formula; space group; system; functional; VBM depth below vacuum [eV]
zinc-blende BP; F-43m, No. 216; (110) face, d_slab = 16.1 Å; vdW-DF-C09; 5.5